[r2SCAN] Ta4NiSi [P4/mcc, no. 124]: crystallographic density D_x = 14.23 g/cm^3, cohesive energy = 7.30 eV per atom, electronic density of states at the Fermi level N(E_F) = 0.692 per eV per atom
[r2SCAN+rVV10] ordered Mg0.75Hg0.25Se [Pm-3m, no. 221]: magnetic moment per atom = 0.0 μ_B/atom
[r2SCAN] scandium carbodiimide (Sc2(CN2)3) [P6_3/mcm, no. 193]: E_form = -0.8 eV per atom
[r2SCAN+rVV10] Ba2O [P-3m1], (01-11) surface: E_surf = 0.3 J/m2
[r2SCAN+U] molybdic anhydride (MoO3) [I-42d, no. 122]: E_form = -1.9 eV per atom [measured: MoO3 (Pnma): formation enthalpy = -755.3 kJ/mol, or -1.957 eV/atom (298 K)]
[r2SCAN+rVV10] NdNiSi [P4/nmm, no. 129]: E_form = -0.7 eV per atom
[r2SCAN] Ni4GaSi7 [P-43m, no. 215]: crystallographic density D_x = 5.27 g/cm^3, signed distance to the hull of all other phases (positive above) = -11 meV/atom, electronic density of states at the Fermi level N(E_F) = 0.21 per eV per atom
[HSE06] AgMg6GaSe8 [Cm, no. 8]: mean atomic volume = 26 Å^3/atom
[r2SCAN+rVV10] Rb3Al2AsSe3 [Pnma, no. 62]: magnetic moment per atom = 0.0 μ_B/atom
[HSEsol] Cu2BeSiTe4 [I-42m, no. 121]: E_form = -0.2 eV per atom
[r2SCAN+rVV10] Sc2PbB3 [P-3m1, no. 164]: mean atomic volume = 14 Å^3/atom
[r2SCAN] Ba24LaO25 [I4/m]: bulk modulus K = 76 GPa